Formula, Case, Functional, Remark, Result
4H-SiC, "boron–magnesium complex (B(Si)–Mg(Si)), 4H polytype, charge -2, spin 1/2, on the quasi-cubic site of Si and the quasi-cubic site of Si, about C1 symmetry, nucleus: C with 1 B at 1.67 Å, 2 Si at 1.87 to 1.88 Å and 1 Mg at 2.20 Å, with the most spin", HSE06, -, principal ¹³C hyperfine value (smallest in size) 3.09 MHz; principal ¹³C hyperfine value (middle in size) 3.67 MHz; principal ¹³C hyperfine value (largest in size) 168 MHz; core-polarization part of the isotropic ¹³C hyperfine coupling -63.3 MHz
CH3I adsorbed on θ-CuAl2(101) (Al/Cu-terminated), -, optB88-vdW//rev-vdW-DF2, the same calculation in rev-vdW-DF2 missed its lab check, "adsorption energy (negative if bound) -0.47 eV; formation energy (against CH4(g), HI(g) and H2(g)) 0.16 eV"
reaction H3PO4 + SnF3(OSi(OH)3) → SnF3(OP(O)(OH)2) + Si(OH)4 in aqueous solution, "purely implicit solvation in pure water, undissociated molecules at 1 M", r2SCAN-D4/SMD//B3LYP-D4, checked against only a few measurements, Gibbs energy of reaction at 25 °C 5.5 kJ/mol
α-cristobalite SiO2(101) with 4.9 single silanols per nm², "surface O atom (bonded to H and Si, and to Ru of the adsorbate; level with the adsorbate-free surface's top heavy atom) beside the adsorbed product of the step O-Ru(C5H5)* + HCOOH → O-Ru(O2CH)* + CpH (earlier: RuCp2 binds at O-H and loses Cp as CpH), coverage 0.61 per nm²", HSE06 ΔSCF on r2SCAN+rVV10 geometries, "its lab check passed, but had no case like this; the product may have lower forms", "core-level O 1s binding energy (from the vacuum level of the adsorbate-free surface, calibrated to one measured line) 540.04 eV; core-level O 1s binding-energy shift (relative to the substrate's own line) 2.09 eV"
the fourth intermediate in the aqueous cleavage of the Si-O bond of SiF3-OSiH3 (a cluster model of SiO2) by F⁻, "6 further explicit waters, etchant at 1 mol/L, associative path; at this point: adduct", ωB97M-V/SMD//B3LYP-D4, -, Si-O Wiberg bond order (bond to the leaving group) 0.37; intrinsic atomic orbital charge on the central Si 1.97 e; intrinsic atomic orbital charge on the leaving O -0.85 e
"aminated monoclinic HfO2(001) (bridging NH2: 3.8 nm⁻², bridging OH: 3.8 nm⁻²)", "C atom (bonded to H and 2 C) of intact adsorbed acetylacetone (enol), adsorbed at a surface density of 0.95 × 10¹⁴ per cm²", HSE06 ΔSCF on r2SCAN+rVV10 geometries, "its lab check passed, but had no case like this; the surface is metastable, as it has a lower form; at best metastable, as a reacted form is lower", "core-level C 1s binding energy (from the vacuum level of the adsorbate-free surface, calibrated to one measured line) 289.95 eV"
amorphous In-Ga-Zn-O (In:Ga:Zn = 5:1:3), "O atom (bonded to 3 In and 1 Zn; 2.60 Å from the defect) at an O vacancy with one H 3.7 Å away (charge +1; as H on metal; the missing O was bonded to 3 In and 1 Zn; the metals nearest to the vacant site are Zn at 1.6 Å, In at 2.1 Å, In at 2.6 Å, Zn at 3.0 Å and In at 3.0 Å)", r2SCAN, "not checked against measurements; a learned potential made the glass; without the cell's charged background, about 0.2 eV higher per unit of positive charge; with the core hole its sign may differ", initial-state O 1s binding-energy shift (relative to its element's mean in the defect-free film) 0.31 eV; initial-state O 1s binding-energy shift (relative to the same atom without the defect) 0.43 eV
"hydroxylated (001) surface of anatase TiO2, bearing 4.7 terminal OH groups per square nanometre", "reaction O-H* + TiCp2Cl2 → O-Ti(C5H5)2Cl* + HCl (first ligand exchange), A = 1.28 nm² per surface cell", RPBE//r2SCAN+rVV10, r2SCAN+rVV10 missed its lab check on barriers; a lower path may exist, activation barrier (largest rise from a minimum to a saddle) 1.43 eV; transition-state energy (relative to the separated reactants) 1.37 eV; reverse barrier (from an intermediate) 0.62 eV